DFT results

| crystal | space group | theory | remark | me* [m₀] |
|---|---|---|---|---|
| Cs4H3Br | Pmmm | r²SCAN+D4 | doubtful | 0.64 |
| BaSrMgP2 | Cm, No. 8 | DFT-r2SCAN | - | 0.43 |
| Ca2HgO2Cl2 | C2/m | DFT-r2SCAN | - | 0.64 |
| Mg2Zn2S3Te | Amm2, No. 38 | DFT-HSE06 | - | 0.22 |
| Cu2ScGaSe4 | I-42m, No. 121 | N12 | - | 0.80 |
| RbNa4CuO2Se | P4/mmm, No. 123 | r²SCAN+D3(BJ) | - | 0.69 |
| NaSnCl3 | R3c | mBEEF | - | 1.14 |
| AuRhO2 | P6_3/mmc, No. 194 | PBEsol+SOC | doubtful: the gap is so narrow that the bands may be inverted | 0.56 |
| Ag3TaSSe3 | R3m | DFT-r2SCAN | - | 0.53 |
| CaBiO2Cl | Cmcm, No. 63 | DFT-PBEsol | - | 0.69 |
| AsSeF | P2_1/m, No. 11 | DFT-r2SCAN | doubtful | 0.54 |
| In2C3N6 | R32, No. 155 | DFT-HSE06 | - | 1.10 |